Relaxed structures from a DFT study of RuO4 adsorbed on amorphous HfO2 with 6.7 F per nm²

They can include metastable forms and reference structures, such as a clean host or a free molecule. Learned potentials proposed many of the starting structures, and made any amorphous part.

A slab (F8H6Hf28O59Ru), relaxed in r2SCAN+rVV10 with the first 49 atoms held:
102
Lattice="11.0452 0 0 -0.3012 10.8186 0 0 0 30" pbc="T T F"
H 3.936 6.808 5
O 4.146 7.473 5.655
H 0.503 1.544 6.021
H 2.618 3.776 6.006
O 1.034 0.885 6.479
O 1.971 3.436 6.627
H 6.892 8.544 6.691
O 1.544 9.102 6.869
O 9.528 8.735 7.066
Hf 3.057 7.979 7.209
H 4.377 10.627 7.22
O 2.018 6.307 7.3
O 4.565 9.685 7.311
O 6.901 8.257 7.61
Hf -0.088 9.996 7.559
O 10.165 4.413 7.75
Hf 2.333 1.742 7.914
O 4.261 1.958 7.916
Hf 1.026 4.792 7.981
H 6.879 6.044 7.958
O 9.872 0.572 8.287
O 6.962 5.309 8.578
O 7.571 2.533 8.751
Hf 8.725 8.243 8.782
O 1.72 0.124 8.932
Hf 5.617 9.168 9.042
O 1.548 3.061 9.13
Hf 8.717 4.309 9.109
O 3.958 7.954 9.117
Hf 5.618 2.347 9.356
O 9.403 6.454 9.389
O 10.53 9.066 9.431
O 5.564 0.263 9.567
Hf 8.797 1.012 9.78
O 7.66 9.826 9.836
O 0.983 5.385 9.872
O 5.046 4.194 9.951
O 6.887 7.56 9.973
O 9.74 2.813 10.215
Hf 6.206 5.764 10.69
O 1.466 8.172 10.661
Hf 0.733 10.249 10.7
Hf -0.152 6.857 10.828
Hf 0.517 3.438 10.92
O 7.726 4.499 10.956
O 4.279 2.079 11.061
O 6.846 1.814 11.203
Hf 3.387 7.977 11.179
O 5.192 9.052 11.168
O 9.951 0.181 11.261
O 0.976 1.496 11.348
O 4.173 6.142 11.357
O 10.31 5.038 11.63
O 2.767 10.185 11.579
Hf 5.177 0.324 11.652
Hf 4.03 3.957 11.819
O 9.403 8.114 11.826
Hf 7.386 8.721 11.755
O 2.042 4.081 12.204
O 6.836 6.859 12.39
Hf 7.387 3.189 12.596
O 5.772 4.404 12.648
O 6.708 10.469 12.555
O 0.411 9.883 12.728
O 0.405 6.847 12.945
Hf 10.739 1.054 12.985
O 2.986 8.081 13.235
O 8.809 1.79 13.298
O -0.042 3.133 13.278
O 4.437 0.129 13.535
O 3.806 2.728 13.545
Hf 10.3 5.125 13.626
O 8.29 4.773 13.684
Hf 2.235 10.098 13.743
Hf 10.127 8.607 13.775
O 7.873 8.664 13.935
O 1.566 1.161 13.987
O 6.425 1.933 13.996
Hf 1.926 3.281 14.149
Hf 7.798 0.283 14.237
Hf 7.488 6.614 14.237
O 9.527 10.521 14.35
O 3.328 5.154 14.381
Hf 1.92 6.853 14.406
O 9.486 6.817 14.631
F 5.48 7.116 14.784
Hf 4.644 1.587 14.921
O 0.877 5.021 14.857
O 0.962 8.602 14.867
F 3.042 10.813 15.629
F 6.287 0.129 15.666
F 5.248 3.506 15.797
Hf 4.65 5.478 15.779
F 2.925 2.611 15.878
F 6.795 5.547 15.907
O 9.477 4.196 15.966
O 8.587 1.557 16.148
O 0.243 2.192 16.102
F 3.183 7.038 16.058
Ru 9.771 2.682 16.656
F 4.237 5.261 17.617
O 9.758 2.792 18.325

A slab (F8H6Hf28O59Ru), relaxed in r2SCAN+rVV10 with the first 49 atoms held:
102
Lattice="11.0452 0 0 -0.3012 10.8186 0 0 0 30" pbc="T T F"
H 3.936 6.808 5
O 4.146 7.473 5.655
H 0.503 1.544 6.021
H 2.618 3.776 6.006
O 1.034 0.885 6.479
O 1.971 3.436 6.627
H 6.892 8.544 6.691
O 1.544 9.102 6.869
O 9.528 8.735 7.066
Hf 3.057 7.979 7.209
H 4.377 10.627 7.22
O 2.018 6.307 7.3
O 4.565 9.685 7.311
O 6.901 8.257 7.61
Hf -0.088 9.996 7.559
O 10.165 4.413 7.75
Hf 2.333 1.742 7.914
O 4.261 1.958 7.916
Hf 1.026 4.792 7.981
H 6.879 6.044 7.958
O 9.872 0.572 8.287
O 6.962 5.309 8.578
O 7.571 2.533 8.751
Hf 8.725 8.243 8.782
O 1.72 0.124 8.932
Hf 5.617 9.168 9.042
O 1.548 3.061 9.13
Hf 8.717 4.309 9.109
O 3.958 7.954 9.117
Hf 5.618 2.347 9.356
O 9.403 6.454 9.389
O 10.53 9.066 9.431
O 5.564 0.263 9.567
Hf 8.797 1.012 9.78
O 7.66 9.826 9.836
O 0.983 5.385 9.872
O 5.046 4.194 9.951
O 6.887 7.56 9.973
O 9.74 2.813 10.215
Hf 6.206 5.764 10.69
O 1.466 8.172 10.661
Hf 0.733 10.249 10.7
Hf -0.152 6.857 10.828
Hf 0.517 3.438 10.92
O 7.726 4.499 10.956
O 4.279 2.079 11.061
O 6.846 1.814 11.203
Hf 3.387 7.977 11.179
O 5.192 9.052 11.168
O 9.967 0.183 11.255
O 0.988 1.505 11.353
O 4.185 6.147 11.361
O 10.292 5.046 11.611
O 2.784 10.198 11.583
Hf 5.15 0.308 11.655
Hf 7.389 8.71 11.737
Hf 4.025 3.967 11.797
O 9.414 8.123 11.798
O 2.039 4.125 12.182
O 6.863 6.837 12.388
O 6.697 10.454 12.517
Hf 7.377 3.163 12.625
O 5.765 4.372 12.654
O 0.429 9.905 12.725
O 0.395 6.865 12.931
Hf 10.745 1.075 12.99
O -0.046 3.157 13.249
O 2.965 8.103 13.232
O 8.807 1.782 13.287
O 3.771 2.776 13.527
O 4.435 0.158 13.57
Hf 10.283 5.133 13.594
O 8.293 4.739 13.762
Hf 10.139 8.611 13.751
Hf 2.224 10.122 13.762
O 7.906 8.674 13.886
O 1.541 1.204 14.03
O 6.43 1.833 14.135
Hf 1.898 3.341 14.122
Hf 7.855 0.185 14.194
Hf 7.5 6.621 14.245
O 9.566 10.518 14.341
O 3.287 5.228 14.377
Hf 1.891 6.872 14.401
O 9.49 6.825 14.62
F 5.479 7.178 14.715
O 0.827 5.041 14.847
Hf 4.561 1.663 14.926
O 0.95 8.633 14.865
F 3.319 0.045 15.648
F 5.215 3.67 15.629
Hf 4.625 5.596 15.761
F 6.456 10.41 15.77
F 2.855 2.711 15.875
F 6.78 5.67 15.952
F 3.159 7.126 16.05
O 8.275 1.562 16.26
O 5.537 1.473 17.008
Ru 7.164 1.313 17.528
F 4.254 5.327 17.602
O 7.133 10.696 18.343
O 7.425 2.544 18.627

A slab (F8H6Hf28O59Ru), relaxed in r2SCAN+rVV10 with the first 49 atoms held:
102
Lattice="11.0452 0 0 -0.3012 10.8186 0 0 0 30" pbc="T T F"
H 3.936 6.808 5
O 4.146 7.473 5.655
H 0.503 1.544 6.021
H 2.618 3.776 6.006
O 1.034 0.885 6.479
O 1.971 3.436 6.627
H 6.892 8.544 6.691
O 1.544 9.102 6.869
O 9.528 8.735 7.066
Hf 3.057 7.979 7.209
H 4.377 10.627 7.22
O 2.018 6.307 7.3
O 4.565 9.685 7.311
O 6.901 8.257 7.61
Hf -0.088 9.996 7.559
O 10.165 4.413 7.75
Hf 2.333 1.742 7.914
O 4.261 1.958 7.916
Hf 1.026 4.792 7.981
H 6.879 6.044 7.958
O 9.872 0.572 8.287
O 6.962 5.309 8.578
O 7.571 2.533 8.751
Hf 8.725 8.243 8.782
O 1.72 0.124 8.932
Hf 5.617 9.168 9.042
O 1.548 3.061 9.13
Hf 8.717 4.309 9.109
O 3.958 7.954 9.117
Hf 5.618 2.347 9.356
O 9.403 6.454 9.389
O 10.53 9.066 9.431
O 5.564 0.263 9.567
Hf 8.797 1.012 9.78
O 7.66 9.826 9.836
O 0.983 5.385 9.872
O 5.046 4.194 9.951
O 6.887 7.56 9.973
O 9.74 2.813 10.215
Hf 6.206 5.764 10.69
O 1.466 8.172 10.661
Hf 0.733 10.249 10.7
Hf -0.152 6.857 10.828
Hf 0.517 3.438 10.92
O 7.726 4.499 10.956
O 4.279 2.079 11.061
O 6.846 1.814 11.203
Hf 3.387 7.977 11.179
O 5.192 9.052 11.168
O 9.966 0.183 11.255
O 0.988 1.505 11.352
O 4.185 6.147 11.361
O 10.292 5.046 11.611
O 2.785 10.198 11.583
Hf 5.149 0.308 11.655
Hf 7.389 8.711 11.737
Hf 4.025 3.967 11.796
O 9.414 8.122 11.798
O 2.038 4.125 12.182
O 6.863 6.838 12.388
O 6.696 10.453 12.519
Hf 7.378 3.163 12.624
O 5.765 4.372 12.654
O 0.43 9.905 12.724
O 0.395 6.865 12.931
Hf 10.745 1.076 12.989
O -0.045 3.157 13.249
O 2.965 8.103 13.232
O 8.808 1.784 13.285
O 3.77 2.776 13.526
O 4.435 0.156 13.571
Hf 10.283 5.134 13.594
O 8.293 4.74 13.761
Hf 10.138 8.611 13.75
Hf 2.224 10.122 13.763
O 7.908 8.674 13.885
O 1.542 1.204 14.03
O 6.429 1.83 14.136
Hf 1.898 3.342 14.121
Hf 7.856 0.185 14.194
Hf 7.501 6.622 14.245
O 9.567 10.519 14.341
O 3.288 5.228 14.377
Hf 1.891 6.873 14.402
O 9.49 6.825 14.62
F 5.48 7.179 14.716
O 0.827 5.041 14.847
Hf 4.559 1.664 14.926
O 0.95 8.633 14.865
F 3.317 0.045 15.649
F 5.216 3.67 15.628
Hf 4.625 5.597 15.761
F 6.485 10.412 15.787
F 2.854 2.712 15.874
F 6.781 5.669 15.951
F 3.159 7.125 16.051
O 8.267 1.601 16.252
O 5.536 1.47 17.003
Ru 7.165 1.351 17.527
F 4.257 5.327 17.602
O 7.16 10.75 18.36
O 7.403 2.603 18.607
